First-principles data

[r2SCAN] amorphous Si0.68Nb0.27La0.05O2.11 (remark: a learned potential made the glass): static dielectric constant = 6.892
[r2SCAN] amorphous Si95H5 at 2.219 g/cm³ (remark: a learned potential made the glass): static dielectric constant = 14.715
[r2SCAN] amorphous Zn0.46Al0.3In0.17Hf0.07O1.305 (remark: a learned potential made the glass): static dielectric constant = 13.869
[r2SCAN] amorphous 62.1SiO2-19.3La2O3-18.6Al2O3 (mol%) (remark: a learned potential made the glass): static dielectric constant = 10.853